DFT results

With r2SCAN + transition-state theory with a kT/h prefactor, we obtain for an O vacancy near the interface of amorphous Al2O3 on cubic bixbyite In2O3(001) (1.9 Å into the amorphous Al2O3 from interface 2, total charge +1, reaction: H in the O vacancy → the vacancy + H on a nearby anion) (remark: one path at one site in one model; not checked against measurements) a log10 of the zero-point-corrected forward rate per second (at 125 °C) of -13.5 and a log10 of the zero-point-corrected forward rate per second (at 400 °C) of -2.5.
With LC-ωPBE + transition-state theory with a kT/h prefactor, we obtain for a C dangling bond (backed by three C, a C on a Si site of the top layer) near the interface of SiO2 on the polar faces of 4H-SiC (model 4) (0.9 Å into the 4H-SiC from interface 1, the Si face, (0001), of 4H-SiC against SiO2, total charge 0, reaction: C• + HCl → C-Cl + H) (remark: one path at one site in one model; not checked against measurements) a log10 of the zero-point-corrected forward rate per second (at 125 °C) of -3.3, a log10 of the zero-point-corrected forward rate per second (at 400 °C) of 3.6, a log10 of the zero-point-corrected reverse rate per second (at 125 °C) of 8.1 and a log10 of the zero-point-corrected reverse rate per second (at 400 °C) of 10.3.
Calculations on a regular silicon-silicon bond near the interface of SiO2 on Si0.75Ge0.25(001) biaxially strained to match silicon (1.6 Å into the Si0.75Ge0.25 from interface 1, total charge 0, reaction: Si-Si + HCl → Si-Cl + H-Si) with r2SCAN+rVV10 + transition-state theory with a kT/h prefactor (remark: one path at one site in one model; more than one step, with one saddle converged; not checked against measurements) yield a log10 of the zero-point-corrected forward rate per second (at 125 °C) of -3.3, a log10 of the zero-point-corrected forward rate per second (at 400 °C) of 3.6, a log10 of the zero-point-corrected reverse rate per second (at 125 °C) of 2.7 and a log10 of the zero-point-corrected reverse rate per second (at 400 °C) of 7.1.
With r2SCAN+rVV10 + transition-state theory with a kT/h prefactor, we obtain for a Si dangling bond (backed by three Si) near the interface of HfO2/SiO2 on Si(001) (model 2) (0.6 Å into the Si from interface 1, the upper (001) face of Si against SiO2, total charge 0, reaction: Si• + H2 → Si-H + H) (remark: one path at one site in one model; the same calculation in HSE06 missed its lab check) a log10 of the zero-point-corrected forward rate per second (at 125 °C) of -0.2 and a log10 of the zero-point-corrected forward rate per second (at 400 °C) of 5.4.
Calculations on a Si dangling bond (backed by three N) near the interface of Si3N4 on the polar faces of GaN (5.1 Å into the amorphous Si3N4 from interface 2, the N face, (000-1), of GaN against Si3N4, total charge 0, reaction: Si-H + H′2 → Si-H′ + HH′) with RPBE + transition-state theory with a kT/h prefactor (remark: one path at one site in one model; a route with other bond changes is lower; not checked against measurements) yield a log10 of the zero-point-corrected forward rate per second (at 125 °C) of -16.0, a log10 of the zero-point-corrected forward rate per second (at 400 °C) of -4.0, a log10 of the zero-point-corrected reverse rate per second (at 125 °C) of -16.0 and a log10 of the zero-point-corrected reverse rate per second (at 400 °C) of -4.0.
Calculations on an unsaturated bond on a Ga atom bonded to three N atoms, close to the interface of SiO2 on the polar faces of GaN (0.7 Å into the GaN from interface 1, the Ga face, (0001), of GaN against SiO2, total charge 0, reaction: Ga-H → bare Ga + H on a nearby anion) with HSE06 + transition-state theory with a kT/h prefactor (remark: one path at one site in one model; not checked against measurements) yield a log10 of the zero-point-corrected forward rate per second (at 125 °C) of -7.8 and a log10 of the zero-point-corrected forward rate per second (at 400 °C) of 0.9.
With RPBE + transition-state theory with a kT/h prefactor, we obtain for a Si dangling bond (backed by three Si, a model of the Pb1 centre) near the interface of SiO2/Si(001) (model 3) (1.0 Å into the Si from interface 1, total charge 0, reaction: Si• + H2 → Si-H + H) (remark: one path at one site in one model; the same calculation in HSE06 missed its lab check) a log10 of the zero-point-corrected forward rate per second (at 125 °C) of -2.3, a log10 of the zero-point-corrected forward rate per second (at 400 °C) of 4.1, a log10 of the zero-point-corrected reverse rate per second (at 125 °C) of 10.7 and a log10 of the zero-point-corrected reverse rate per second (at 400 °C) of 11.8.
Calculations on a missing oxygen atom near the interface of o-Hf0.5Zr0.5O2(100) on a-SiO2 (5.0 Å into the amorphous SiO2 from interface 1, total charge 0, reaction: Si-Si + H2O → Si-OH + H-Si) with r2SCAN+rVV10 + transition-state theory with a kT/h prefactor (remark: one path at one site in one model; may include a change elsewhere in the stack; the start differs between HSE06 and r2SCAN; not checked against measurements) yield a log10 of the zero-point-corrected forward rate per second (at 125 °C) of -1.7 and a log10 of the zero-point-corrected forward rate per second (at 400 °C) of 4.5.
With HSE06 + transition-state theory with a kT/h prefactor, we obtain for a near-interface Ge dangling-bond defect backed by one Ge and two Si at SiO2 on relaxed Si0.25Ge0.75(001) (1.4 Å into the Si0.25Ge0.75 from interface 1, total charge 0, reaction: Ge• + H2 → Ge-H + H) (remark: one path at one site in one model; the released atom ends up bonded, not free; this method missed its lab check) a log10 of the zero-point-corrected forward rate per second (at 125 °C) of -2.8, a log10 of the zero-point-corrected forward rate per second (at 400 °C) of 3.8, a log10 of the zero-point-corrected reverse rate per second (at 125 °C) of 0.7 and a log10 of the zero-point-corrected reverse rate per second (at 400 °C) of 5.9.
With r2SCAN + transition-state theory with a kT/h prefactor, we obtain for a-HfO2/a-InGa3Zn2O8 interface with a nearby oxygen vacancy (0.7 Å into the amorphous InGa3Zn2O8 from interface 1, total charge +2, reaction: H in the O vacancy + H on a nearby anion → the vacancy + H2) (remark: one path at one site in one model; the H2 is bound to the site; the reactants have a lower arrangement; not checked against measurements) a log10 of the zero-point-corrected forward rate per second (at 125 °C) of 0.9 and a log10 of the zero-point-corrected forward rate per second (at 400 °C) of 6.0.
With HSE06 + transition-state theory with a kT/h prefactor, we obtain for a regular As-As bond near the Al2O3/As-terminated In0.5Ga0.5As(001) interface (1.2 Å into the In0.5Ga0.5As from interface 1, the upper As-terminated (001) face of In0.5Ga0.5As against Al2O3, total charge 0, reaction: among the atoms of As-As + HF, a step that breaks As-As, Al-O and F-H and forms As-As, As-H, Al-F and Al-F) (remark: one path at one site in one model; a more direct path may be much lower; an end point may not be fully relaxed; not checked against measurements) a log10 of the zero-point-corrected forward rate per second (at 125 °C) of 9.7, a log10 of the zero-point-corrected forward rate per second (at 400 °C) of 11.2, a log10 of the zero-point-corrected reverse rate per second (at 125 °C) of -9.9 and a log10 of the zero-point-corrected reverse rate per second (at 400 °C) of -0.3.
With RPBE + transition-state theory with a kT/h prefactor, we obtain for a Si dangling bond (backed by one Ge, one O and one Si) near the interface of HfO2/SiO2 on Si0.75Ge0.25(001) strained to Si (0.6 Å into the Si0.75Ge0.25 from interface 1, the upper (001) face of Si0.75Ge0.25 against SiO2, total charge 0, reaction: Si-H + H′2 → Si-H′ + HH′) (remark: one path at one site in one model; more than one step, with one saddle converged; the same calculation in HSE06 missed its lab check) a log10 of the zero-point-corrected forward rate per second (at 125 °C) of -8.4, a log10 of the zero-point-corrected forward rate per second (at 400 °C) of 0.5, a log10 of the zero-point-corrected reverse rate per second (at 125 °C) of -12.5 and a log10 of the zero-point-corrected reverse rate per second (at 400 °C) of -1.9.
With r2SCAN+rVV10 + transition-state theory with a kT/h prefactor, we obtain for a Ge dangling bond (backed by three Ge) near the interface of GeO2 on Ge(001) (model 2) (0.2 Å into the Ge from interface 2, total charge 0, reaction: Ge• + H2 → Ge-H + H) (remark: one path at one site in one model; the released atom ends up bonded, not free; not checked against measurements) a log10 of the zero-point-corrected forward rate per second (at 125 °C) of -2.9, a log10 of the zero-point-corrected forward rate per second (at 400 °C) of 3.8, a log10 of the zero-point-corrected reverse rate per second (at 125 °C) of -0.6 and a log10 of the zero-point-corrected reverse rate per second (at 400 °C) of 5.1.
With r2SCAN + transition-state theory with a kT/h prefactor, we obtain for regular O site near the interface between amorphous InGaZnO4 and amorphous SiO2 on top of it (0.3 Å into the amorphous SiO2 from interface 1, total charge +1, reaction: O-H → H on another O, sought towards the channel's middle) (remark: one path at one site in one model; not checked against measurements) a log10 of the zero-point-corrected forward rate per second (at 125 °C) of 7.6, a log10 of the zero-point-corrected forward rate per second (at 400 °C) of 10.0, a log10 of the zero-point-corrected reverse rate per second (at 125 °C) of 1.6 and a log10 of the zero-point-corrected reverse rate per second (at 400 °C) of 6.4.
Calculations on regular O site near the interface between amorphous InGa3Zn2O8 and amorphous Al2O3 on top of it (2.8 Å into the amorphous InGa3Zn2O8 from interface 2, total charge +1, reaction: O-H → H on another O, sought towards the channel's middle) with HSE06 + transition-state theory with a kT/h prefactor (remark: one path at one site in one model; not checked against measurements) yield a log10 of the zero-point-corrected forward rate per second (at 125 °C) of 10.0 and a log10 of the zero-point-corrected forward rate per second (at 400 °C) of 11.4.
Calculations on a near-interface Ge dangling-bond defect backed by one Ge and two Si at SiO2 on relaxed Si0.5Ge0.5(001) (0.9 Å into the Si0.5Ge0.5 from interface 1, total charge +1, reaction: Ge-H + H on an anion → bare Ge + H2) with r2SCAN + transition-state theory with a kT/h prefactor (remark: one path at one site in one model; the reactants have a lower arrangement; the same calculation in HSE06 missed its lab check) yield a log10 of the zero-point-corrected forward rate per second (at 125 °C) of 7.7 and a log10 of the zero-point-corrected forward rate per second (at 400 °C) of 10.0.
With HSE06 + transition-state theory with a kT/h prefactor, we obtain for an O vacancy near the interface of amorphous HfO2 on amorphous In2O3 (0.7 Å into the amorphous HfO2 from interface 2, total charge +1, reaction: H in the O vacancy → the vacancy + H on a nearby anion) (remark: one path at one site in one model; may include a change elsewhere in the stack; not checked against measurements) a log10 of the zero-point-corrected forward rate per second (at 125 °C) of -10.3 and a log10 of the zero-point-corrected forward rate per second (at 400 °C) of -0.6.
Calculations on a regular Al-O bond near the interface of Al2O3 on GaN(0001) (1.6 Å into the amorphous Al2O3 from interface 1, the Ga face, (0001), of GaN against Al2O3, total charge 0, reaction: among the atoms of Al-O + H2, a step that breaks Ga-O, O-Al and H-H and forms Ga-H and O-H) with RPBE + transition-state theory with a kT/h prefactor (remark: one path at one site in one model; a more direct path may be much lower; not checked against measurements) yield a log10 of the zero-point-corrected forward rate per second (at 125 °C) of 2.0, a log10 of the zero-point-corrected forward rate per second (at 400 °C) of 6.7, a log10 of the zero-point-corrected reverse rate per second (at 125 °C) of 9.7 and a log10 of the zero-point-corrected reverse rate per second (at 400 °C) of 11.2.
With RPBE + transition-state theory with a kT/h prefactor, we obtain for a single O vacancy near where Al2O3 meets the Ga-terminated (001) face of GaAs (0.1 Å into the amorphous Al2O3 from interface 1, the upper cation-terminated (001) face of GaAs against Al2O3, total charge 0, reaction: the O vacancy + H2 → 2 H on its cations) (remark: one path at one site in one model; not checked against measurements) a log10 of the zero-point-corrected forward rate per second (at 125 °C) of 7.8, a log10 of the zero-point-corrected forward rate per second (at 400 °C) of 10.1, a log10 of the zero-point-corrected reverse rate per second (at 125 °C) of -2.6 and a log10 of the zero-point-corrected reverse rate per second (at 400 °C) of 4.0.
Calculations on near-interfacial oxygen vacancy in the Si4O5N2/Si(001) system (4.7 Å into the amorphous Si4O5N2 from interface 1, total charge +1, reaction: among the atoms of Si-H-Si, a step that breaks Si-H and forms N-H) with HISS + transition-state theory with a kT/h prefactor (remark: one path at one site in one model; a more direct path may be much lower; not checked against measurements) yield a log10 of the zero-point-corrected forward rate per second (at 125 °C) of -29.2 and a log10 of the zero-point-corrected forward rate per second (at 400 °C) of -11.8.
With HSE06 + transition-state theory with a kT/h prefactor, we obtain for ordinary Al–O bond in the vicinity of the interface of amorphous HfO2 on amorphous Al2O3 (1.3 Å into the amorphous Al2O3 from interface 1, total charge 0, reaction: Al-O + H2 → Al-H + H-O) (remark: one path at one site in one model; the bonds that change differ from those named; not checked against measurements) a log10 of the zero-point-corrected forward rate per second (at 125 °C) of -2.9, a log10 of the zero-point-corrected forward rate per second (at 400 °C) of 3.8, a log10 of the zero-point-corrected reverse rate per second (at 125 °C) of 8.1 and a log10 of the zero-point-corrected reverse rate per second (at 400 °C) of 10.3.
Calculations on a-HfO2/a-In3GaZn2O8 interface with a nearby oxygen vacancy (0.5 Å into the amorphous In3GaZn2O8 from interface 1, total charge +2, reaction: H in the O vacancy + H on a nearby anion → the vacancy + H2) with r2SCAN + transition-state theory with a kT/h prefactor (remark: one path at one site in one model; the reactants have a lower arrangement; not checked against measurements) yield a log10 of the zero-point-corrected forward rate per second (at 125 °C) of 4.5 and a log10 of the zero-point-corrected forward rate per second (at 400 °C) of 8.2.
With r2SCAN + transition-state theory with a kT/h prefactor, we obtain for an N dangling bond (backed by two Si and one Ga) near the interface of Si3N4 on the polar faces of Al0.25Ga0.75N (1.4 Å into the amorphous Si3N4 from interface 1, the metal face, (0001), of Al0.25Ga0.75N against Si3N4, total charge 0, reaction: N• + H2 → N-H + H) (remark: one path at one site in one model; not checked against measurements) a log10 of the zero-point-corrected forward rate per second (at 125 °C) of 6.2, a log10 of the zero-point-corrected forward rate per second (at 400 °C) of 9.2, a log10 of the zero-point-corrected reverse rate per second (at 125 °C) of 8.2 and a log10 of the zero-point-corrected reverse rate per second (at 400 °C) of 10.3.
Calculations on ordinary Al–O bond in the vicinity of the interface of amorphous Al2O3 on amorphous InGaZn4O7 (1.3 Å into the amorphous Al2O3 from interface 2, total charge 0, reaction: Al-O + H2 → Al-H + H-O) with r2SCAN + transition-state theory with a kT/h prefactor (remark: one path at one site in one model; more than one step, with one saddle converged; not checked against measurements) yield a log10 of the zero-point-corrected forward rate per second (at 125 °C) of -20.3, a log10 of the zero-point-corrected forward rate per second (at 400 °C) of -6.5, a log10 of the zero-point-corrected reverse rate per second (at 125 °C) of 6.9 and a log10 of the zero-point-corrected reverse rate per second (at 400 °C) of 9.6.